Calculated properties

| crystal | case | method | remark | NQCC C_Q for ¹⁷O [MHz] | asymmetry parameter of the nuclear quadrupole interaction |
|---|---|---|---|---|---|
| a-InGaZnO4 obtained at a quenching rate of 3 K ps⁻¹ | O atom (bonded to 2 In and 3 Zn; to 2 In and 2 Zn without the defect; 2.48 Å from the defect) at an O vacancy holding one H (charge +1; as H on metal; the missing O was bonded to 1 In, 1 Ga and 2 Zn; nearest metals Zn at 1.7 Å, Zn at 1.8 Å, Ga at 2.1 Å, In at 3.0 Å and Zn at 3.2 Å) | r2SCAN | such values missed their lab check; a learned potential made the glass; includes a lasting rearrangement of the glass | 1.85 | 0.87 |